DFT results

Within GGA-PBEsol, Sn₅Se₄Te (#166) (on the lattice of Pb5Se4Te) is found to have a computed band gap Eg of 0.00 eV. When unstrained SnSe0.8Te0.2 (alloy, Pnma) is measured, the optical gap is 0.6 eV (298 K, Te content approximately 20%, near solubility limit).

Nd₃SrN (#221) was studied in HSE06, where its DOS near EF (about ±0.2 eV) equals 0.672 states/eV per atom, its spin polarization near the Fermi level equals 3.74 % and its maximum spin magnetic moment on a single atom equals 3.144 μ_B.

Within r²SCAN, Ga₃AlAs₂Sb₂ (#25) (remark: doubtful) is found to have an average electron effective mass of 0.14 m_e.

BeCd₂Te₃ (#156) (+2.4% biaxial strain in the (0001) plane, other dimensions held) was studied in SevenNet-0+D3(BJ) (machine-learned potential), where its strain energy equals 10.21 meV per atom and its average in-plane stress (tensile positive) equals 2.191 GPa.

Within GGA-PBEsol, InGaAsBi (#115) is found to have a heat of formation of -0.04 eV atom⁻¹.

Within HISS, OsPt5 (Cmmm) is found to have a computed band gap Eg of 0.00 eV.

Fr₂KBiH₂F₄ (#139) was studied in MS-PBEl, where its average volume per atom equals 24.1 Å3/atom.

Within HSE06, HfMo₂N₂ (#71) is found to have a softest optical mode frequency at q = 0 (negative if unstable) of -47.93 cm⁻¹.